Computed values

Compound, Space group, System, Functional, Result
SrMnSiO5, P-1, -, r2SCAN, maximum on-site magnetic moment 2.37 μB; saturation magnetisation μ_0M_s 0.00 T; energy of the lowest non-ferromagnetic order relative to the ferromagnetic state -35.5 meV per magnetic atom
strontium orthogermanate, I4/mmm, -, r2SCAN, volumetric mass density 5.70 g cm⁻³; formation energy ΔEcp relative to the most competing phases 75 meV per atom; E_coh 5.36 eV atom⁻¹
CsMo2RbSb3Se3Tc3W, P21/m, -, r2SCAN+rVV10, volumetric mass density 6.74 g cm⁻³; formation energy ΔEcp relative to the most competing phases 73 meV per atom; E_coh 4.64 eV atom⁻¹
AlGeH3CO3, R-3, -, HSE06, theoretical band-gap energy 5.99 eV
IrB6O12, R-3, -, r2SCAN+rVV10, volumetric mass density 3.38 g cm⁻³; formation energy ΔEcp relative to the most competing phases 140 meV per atom; E_coh 6.25 eV atom⁻¹
O24Sn5V6, P1, -, r2SCAN, net magnetization 0.00 Bohr magnetons per atom
LaLuS3, Pnma, -, r2SCAN+rVV10, net magnetization 0.00 Bohr magnetons per atom
Al7KMgNb8O48Sr15, R3m, -, r2SCAN, volumetric mass density 5.35 g cm⁻³; formation energy ΔEcp relative to the most competing phases 24 meV per atom
Na6SbAsO6, Fmm2, -, r2SCAN, volume 14.7 Å³ per atom
Cu2O5Ti2, P-1, (010) surface plane, r2SCAN, ionization potential (IP) 5.52 eV
AlLiS4Zn2, Pmn21, -, HSE06, theoretical minimum direct energy gap 4.13 eV; volumetric mass density 3.06 g cm⁻³; formation energy ΔEcp relative to the most competing phases 3 meV per atom
Mg8Hg4Ti8O11, R-3m, -, r2SCAN, volume 12.6 Å³ per atom
double perovskite Eu2HoO6Ta, -, "neutral O vacancy (VO), O-rich", r2SCAN, E_form 6.89 eV
B2CCo4Y, Cmmm, -, r2SCAN, shear modulus μ 77 GPa; modulus of elasticity in tension 201 GPa
full-Heusler MgPd2Sb, -, (110) surface plane, r2SCAN, surface energy per unit area 0.78 J/m^2
CuSe4Tl2V, C2221, -, r2SCAN+rVV10, enthalpy of formation -0.59 eV atom⁻¹